Computed values

monoclinic (P21/c) HfO2 with La on 6.25% of the cation sites, Sc on 6.25% of the cation sites and compensating vacancies on 3.12% of the O sites, stress-free, one quasi-random Hf28La2Sc2O62 cell by LDA (remark: not checked against measurements) -> ⟨ε∞⟩ 4.92
tetragonal (P42/nmc) ZrO2:In with In at a cation-site fraction of 6.25% and compensating V_O at an O-site fraction of 1.56%, clamped to the polar phase's (001) plane at 0% biaxial strain, in its own lowest orientation, one quasi-random Zr30In2O63 cell by LDA (remark: not checked against measurements) -> ⟨ε∞⟩ 5.50
ZrO2 (tetragonal, P42/nmc) with [Al] = 12.5% of cation sites, compensating [V_O] = 3.12% of O sites and the dopants filling consecutive cation planes normal to the FE-phase b axis one by one, stress-free, Zr28Al4O62 cell by r²SCAN (remark: not checked against measurements) -> ⟨ε∞⟩ 4.84
polar orthorhombic (Pca21) HfO2 with Y on 6.25% of the cation sites and Nb on 6.25% of the cation sites, stress-free, one quasi-random Hf28Y2Nb2O64 cell by r²SCAN (remark: not checked against measurements) -> ⟨ε∞⟩ 4.79
P42/nmc ZrO2 with 12.5 cation% Ge layered plane by plane into adjacent cation planes normal to the polar phase's b-axis, stress-free, Zr28Ge4O64 cell by r2SCAN+rVV10 (remark: not checked against measurements) -> ⟨ε∞⟩ 5.01
vacancy-compensated Al-doped Pca2₁ HfO2 (Al on 12.5% of cation sites, vacancies on 3.12% of O sites) with the dopants filling adjacent cation planes normal to b in turn, stress-free, Hf28Al4O62 cell by HSE (remark: not checked against measurements) -> ⟨ε∞⟩ 4.23
tetragonal (P42/nmc) ZrO2:Gd with Gd at a cation-site fraction of 6.25% and compensating V_O at an O-site fraction of 1.56%, clamped to the polar phase's (111) plane at -2% biaxial strain, in its own lowest orientation, one quasi-random Zr30Gd2O63 cell by GGA-PBEsol (remark: not checked against measurements) -> ⟨ε∞⟩ 5.49
monoclinic (P21/c) ZrO2 with La on 6.25% of the cation sites, Gd on 6.25% of the cation sites and compensating vacancies on 3.12% of the O sites, stress-free, one quasi-random Zr28La2Gd2O62 cell by r²SCAN (remark: not checked against measurements) -> ⟨ε∞⟩ 4.74
tetragonal (P42/nmc) HfO2 with uncompensated vacancies on 1.56% of the O sites, clamped to the polar phase's (001) plane at 0% biaxial strain, in its own lowest orientation, Hf32O63 cell by r2SCAN+rVV10 (remark: not checked against measurements) -> ⟨ε∞⟩ 4.89
polar orthorhombic (Pca21) HfO2 with Lu on 3.12% of the cation sites and Ta on 3.12% of the cation sites, stress-free, one quasi-random Hf30LuTaO64 cell by r²SCAN (remark: not checked against measurements) -> ⟨ε∞⟩ 4.72
tetragonal (P42/nmc) Hf0.5Zr0.5O2 co-doped with Al on 12.5% and Si on 6.25% of the cation sites, with compensating vacancies on 3.12% of the O sites, stress-free, one quasi-random Hf13Zr13Al4Si2O62 cell by GGA-PBEsol (remark: not checked against measurements; the tetragonal cell is distorted, and is tetragonal only on average) -> ⟨ε∞⟩ 4.89
polar o-HfO2 co-doped with cation-site Sc (3.12%) and anion-site F (1.56%), stress-free, one quasi-random Hf31ScO63F cell by r2SCAN+rVV10 (remark: not checked against measurements) -> ⟨ε∞⟩ 4.70